Calculated properties

DFT-r2SCAN run on NaScTe2 (R-3m), (10-17) surface finished: surface energy = 0.35 J/m2
DFT-HSE06 run on Mn2Sn3O8 (P63mc) finished: energy of formation = -1.72 eV/atom